First-principles data

Li2MgPd3In2 (space group Pm, No. 6) was studied in r2SCAN, where its ρ_calc equals 7.46 g cm⁻³, its E_hull (compound itself excluded from the hull) equals 38 meV per atom, its atomisation energy per atom equals 3.32 eV per atom and its DOS(EF) equals 0.33 per eV per atom.